1. Mo3 Rh5 [Cmmm]: r²SCAN volume per atom 14.3 Å^3/atom
2. Ag2 O7 S2 [P-1]: GW (G0W0@r2SCAN) calculated band gap 5.41 eV
3. C15H12N2O2 [P-1]: r2SCAN+rVV10 mean Bader charge on carbon atoms 0.28 e, mean Bader charge on hydrogen atoms 0.07 e, mean Bader charge on oxygen atoms -1.21 e, mean Bader charge on nitrogen atoms -1.29 e
4. ScTi2Rh3 [P4/mmm]: r²SCAN average Bader volume of Sc 10.6 Å^3, average Bader volume of Ti 9.4 Å^3, average Bader volume of Rh 21.1 Å^3
5. Cu1 La2 N2 [I4/mmm]: r²SCAN ω_p 3.95 eV, v_F,rms 5.86 ×10⁵ m/s, ρ_0λ product 18.9 ×10⁻¹⁶ Ω m², plasma frequency along the direction where it is lowest 3.53 eV, plasma frequency along the direction where it is highest 4.15 eV, ρ × λ (best axis) 17.0 ×10⁻¹⁶ Ω m²
6. Fr2 O2 S2 U1 [C2/m]: r2SCAN+rVV10 hull distance 0.0 meV atom⁻¹, density 6.58 g cm⁻³, heat of formation with spin-orbit effects included -2.302 eV per atom
7. C14H10BrN3 [Cc]: r2SCAN+rVV10 electron band mass 3.10 mₑ
8. Na4 Np1 S5 [I4/m], 237Np Mössbauer spectrum: r²SCAN Np isomer shift relative to NpAl2 -32 mm/s
9. Hg1 O8 P2 Pu1 [C2/m]: r2SCAN shifted to the HSE06 gap photon energy at which the direct absorption coefficient reaches 1 μm⁻¹ 3.39 eV, calculated absorption onset relative to the band gap 0.46 eV, photon energy at which the direct absorption coefficient reaches 10 μm⁻¹ 4.78 eV, α_direct at λ = 589 nm 0.00 per μm, ideal PCE at 0.5 μm absorber thickness (direct transitions only) 1.2 %
10. V2Pd9Te [P4/mmm]: r²SCAN density of states at the Fermi energy including spin-orbit interaction 0.59 per eV per atom
11. Cs2 Ga1 Li3 Se4 [Ibam]: r2SCAN+rVV10 E_f -1.39 eV per atom
12. C12H8CoN10 [C2/m]: r2SCAN+rVV10 density 1.66 g cm⁻³